DFT results

Na2Ni2F9 [R3] by r2SCAN+U → cell volume per atom 12 Å³/atom
Ca8N5 [F-43m] by DFT-r2SCAN → cell volume per atom 20 Å³/atom
CsRbBr2 [P4/mmm] by an optimally tuned hybrid (PBE-based, with a spin-orbit correction) → theoretical lowest direct band gap minus fundamental band gap from the optimally tuned hybrid 0.00 eV
Mn3FeBeB3 [Pm] by DFT-r2SCAN → magnetization M 1.0 μB per atom
beta-strontium cyanamide [R-3m] by DFT-PBE → modulus of rigidity 16 GPa, modulus of elasticity 45 GPa
Tl2Sn2S5 [R3] by DFT-r2SCAN → magnetization M 0.0 μB per atom
YbLuGa4 [Pmma] by DFT-r2SCAN → cell volume per atom 19 Å³/atom
RbSb2O3I [R3m] by r2SCAN+rVV10 → D_calc 4.70 g/cm^3, ΔE vs. competing phases 21 meV/atom, cohesive energy 3.85 eV/atom
TlLu6Sc5O18 [Cm] by DFT-HSE06 → magnetization M 0.0 μB per atom
IrTeCl [P63mc] by r2SCAN+rVV10 → E_form -0.5 eV/atom
BaPb2F6 [P321] by PBE0 → theoretical E_g^dir 5.76 eV, bandgap calculated with spin–orbit coupling (SOC) 4.95 eV, D_calc 7.17 g/cm^3, ΔE vs. competing phases 34 meV/atom
LiFe7N2 [I4/mmm] by DFT-r2SCAN → cell volume per atom 11 Å³/atom